Formula	Space group	Case	Functional	Remark	Result
monoclinic ZrO2	P21/c	As on O's site, on the O site with 3 Zr neighbours at a mean 2.09 Å, net spin 1 μB at charge +2 and 0 μB at charge +1	HSE06 hybrid DFT	it has rearranged away from the named sites; one charge is never the lowest (negative U); other motions may carry the capture; the host also self-traps holes; such barriers missed their lab check, and real ones can be far lower	Marcus capture barrier (hole capture at charge +1) 0.81 eV
rutile GeO2	P42/mnm	N on O's site, net spin 1 μB at charge +4 and 0 μB at charge +3, in a metastable form at charge +3	DD-r2SCAN	it has rearranged away from the named sites; the same atoms are lower as another defect; one charge is never the lowest (negative U); such barriers missed their lab check, and real ones can be far lower	Marcus capture barrier (electron capture at charge +4) 0.51 eV; classical capture barrier from the configuration-coordinate curves (hole capture at charge +3) 0.03 eV; Marcus capture barrier (hole capture at charge +3) 0.04 eV
diamond cubic Si	Fd-3m	As_{Si}-N_{i} complex, spin-polarized, total moment 1 μB at charge state +1 and 0 μB at charge state 0	DD-r2SCAN	one charge is never the lowest (negative U); from an extrapolated curve; such barriers missed their lab check, and real ones can be far lower	Marcus capture barrier (electron capture at charge +1) 0.34 eV; Marcus capture barrier (hole capture at charge 0) 0.05 eV
monoclinic HfO2	P21/c	Mg on Hf's site next to interstitial H, net spin 0 μB at charge +1 and 1 μB at charge 0	HISS	one charge is never the lowest (negative U); one vibration describes it poorly; the host also self-traps holes; from an extrapolated curve; such barriers missed their lab check, and real ones can be far lower	Marcus capture barrier (hole capture at charge 0) 0.29 eV
beta-Ga2O3	C2/m	C on O's site next to interstitial H, on the O site with 3 Ga neighbours at a mean 1.91 Å, net spin 1 μB at charge 0 and 0 μB at charge -1	DD-r2SCAN	one charge is never the lowest (negative U); the host also self-traps holes; such barriers missed their lab check, and real ones can be far lower	Marcus capture barrier (hole capture at charge -1) 0.87 eV
alpha-Al2O3	-	point defect Zn_{Al}, spin-polarized, total moment 1 μB at charge state 0 and 0 μB at charge state -1	DD-r2SCAN	the carrier changes its orbital on the way; such barriers missed their lab check, and real ones can be far lower	Marcus capture barrier (hole capture at charge -1) 0.07 eV
zinc-blende GaP	F-43m	Ni on Ga's site, net spin 3 μB at charge 0 and 2 μB at charge -1	r2SCAN meta-GGA	such barriers missed their lab check, and real ones can be far lower	Marcus capture barrier (hole capture at charge -1) 0.15 eV
anatase TiO2	I41/amd	point defect Cr_{Ti}, spin-polarized, total moment 1 μB at charge state +1 and 2 μB at charge state 0	r2SCAN meta-GGA	the host also self-traps holes; such barriers missed their lab check, and real ones can be far lower	Marcus capture barrier (hole capture at charge 0) 0.00 eV
BN	F-43m	Cu on B's site, net spin 2 μB at charge 0 and 1 μB at charge -1, in a metastable form at charge 0	DD-r2SCAN	the carrier changes its orbital on the way; such barriers missed their lab check, and real ones can be far lower	Marcus capture barrier (hole capture at charge -1) 1.89 eV
zinc-blende GaAs	-	S_{As}-H_{i} complex, N↑ − N↓ equivalent to 0 μB at q = +2 and 1 μB at q = +1, higher-lying local minimum at q = +2	HISS	one charge is never the lowest (negative U); the pair isn't bound at some charges; other motions may carry the capture; such barriers missed their lab check, and real ones can be far lower	Marcus capture barrier (electron capture at charge +2) 0.01 eV
tetragonal HfSiO4	I41/amd	point defect Ni_{Hf}, spin-polarized, total moment 3 μB at charge state -1 and 2 μB at charge state -2	DD-r2SCAN	a real capture probably passes through an excited state; such barriers missed their lab check, and real ones can be far lower	Marcus capture barrier (hole capture at charge -2) 0.37 eV
hexagonal La2O3	P-3m1	point defect Ti_{La}, spin-polarized, total moment 0 μB at charge state +1 and 1 μB at charge state 0	r2SCAN meta-GGA	the host also self-traps holes; from an extrapolated curve; such barriers missed their lab check, and real ones can be far lower	Marcus capture barrier (hole capture at charge 0) 1.27 eV